DFT results

| Formula | Space group | System | Theory | Remark | Result |
|---|---|---|---|---|---|
| isolated S⁰–Br⁰ atom pair | - | lowest electronic state found, spin-unrestricted | scalar-relativistic r2SCAN | - | net number of unpaired spins (0.2 Å apart) 3; net number of unpaired spins (0.25 Å apart) 3; net number of unpaired spins (0.3 Å apart) 3; net number of unpaired spins (0.35 Å apart) 3; net number of unpaired spins (0.4 Å apart) 3; net number of unpaired spins (0.45 Å apart) 3 |
| CH3C* + O* → CH2C* + OH* step on the (111) surface of Pt | - | - | harmonic transition-state theory on rev-vdW-DF2 | this method missed its lab check on barriers | log10 of the forward rate constant in s⁻¹ (200 °C, per site at unit coverages) -1.5; log10 of the forward rate constant in s⁻¹ (300 °C, per site at unit coverages) 1.0; log10 of the forward rate constant in s⁻¹ (400 °C, per site at unit coverages) 2.8; log10 of the backward rate constant in s⁻¹ (300 °C, per site at unit coverages) 4.5 |
| oxidation of the In–P bond in the InP cluster model In(OH)2(H2O)-PH2 by Cl2 in aqueous solution | - | 3 further explicit waters, etchant at 1 mol/L, multistep oxidation | PBE0-D3(BJ)/SMD//B3LYP-D4 | this method missed its lab check; the change with temperature is unreliable; rough, as its top isn't a saddle; the metal has fewer neighbors than in many solids, so may react far more easily than its film; the metal may hold too few waters; ωB97M-V's barriers on metals are below measured ones | log10 of the Eyring rate per bond in s⁻¹ (80 °C, 1 mol/L of etchant) 11.0 |
| α-quartz SiO2(0001) with a geminal silanol density of 9.7 nm⁻² | - | etch step (*O)Si(OH)3 + H2O(g) → *OH + Si(OH)4(g) (H2O breaking the last Si-O back bond, with a neighbouring group of the surface as the proton's relay; once the site has reacted with 1 H2O), 1.44 nm² cell | transition-state theory on HSE06-D3(BJ)//r2SCAN+rVV10 with a ωB97M-V cluster correction | r2SCAN+rVV10 missed its lab check on barriers; a higher saddle may lie on the way | log10 of the rate of crossing the barrier in s⁻¹ (from the gas at 1 Torr, per free site, 25 °C) -20.7; log10 of the rate of crossing the barrier in s⁻¹ (from the gas at 1 Torr, per free site, 250 °C) -11.4; log10 of the rate of crossing the barrier in s⁻¹ (from the gas at 1 Torr, per free site, 600 °C) -6.4; log10 of the rate constant of crossing the barrier in s⁻¹ (from the adsorbed state, 25 °C) -18.9; log10 of the rate constant of crossing the barrier in s⁻¹ (from the adsorbed state, 250 °C) -5.8; log10 of the rate constant of crossing the barrier in s⁻¹ (from the adsorbed state, 600 °C) 1.2 |
| gaseous MoO(CH3O)Cl3 | - | - | ωB97X-D3(BJ) | - | dipole moment 3.75 D |
| hydroxylated α-Al2O3(0001) slab carrying 15.3 bridging OH groups per square nanometer of surface | - | C atom (in C6H6N; bonded to N and 2 C) of the adsorbed product of the step OH* + aniline → NHPh* + H2O, coverage 0.73 per nm² | r2SCAN+rVV10 | the product may have lower forms | bond length C-N 1.40 Å; bond length C-C 1.41 Å; height above the adsorbate-free surface's top heavy atom 1.6 Å |
| Al(CH3)Cp adsorbed on Al/Ni-terminated NiAl(110) | - | - | rev-vdW-DF2 | this method missed its lab check | formation energy (against Al(s), CH4(g) and H2(g)) 5.24 eV |
| gas-phase dissociation RhCp(OH2)⁺ → RhCp⁺ + H2O | - | - | ωB97M-V//ωB97X-D3(BJ) | not checked against measurements | dissociation energy at 0 K 1.26 eV |
| the reaction Ru(acac)2(CO)2* → Ru(CH3C(O)CC(CH3)O)(acac)(CO)2* + H* on Al-terminated RuAl(100) precovered with 1.9 acac per nm² | - | 1.61 nm² cell, acac: acetylacetonate | RPBE//rev-vdW-DF2 | the barrier may be too high, as the path starts above the reactants' lowest state; the reactant is unbound in this method, so this means little | activation barrier from the adsorbed reactant 1.47 eV |
| a-InGaZnO (In:Ga:Zn = 1:4:1) | - | H atom (nearest O at 0.995 and 2.49 Å; its O has Zn at 1.89 Å (which has 4 O), Ga at 2.03 Å (5 O), Ga at 2.29 Å (5 O)) at interstitial H (charge 0; as a hydroxyl; nearest metals Ga at 2.1 Å, Ga at 2.4 Å, Zn at 2.4 Å, Ga at 2.6 Å and Ga at 3.3 Å) | HSE06 on r2SCAN geometries | a learned potential made the glass; it may ionize in a larger cell; this form is never the stable one in HSE06 | net s spin on the atom (in its PAW sphere) -0.001 electrons |
| Al3Ni | Pnma | interstitial Al, having pushed one Ni off its site | RPBE + dilute-defect thermodynamics | not checked against measurements | effective formation energy at low temperature (stoichiometric crystal) 1.90 eV |
| N-for-O substitution with H introduced near the bixbyite In2O3(001)/amorphous Al2O3 heterointerface | - | 0.1 Å into the bixbyite In2O3 from interface 1 | TASK | one site in one model; one charge is only metastable; the passivant doesn't stay bonded at the defect; the same calculation in HSE06 missed its lab check | transition level above valence band of bixbyite In2O3 (+1/0) -0.15 eV |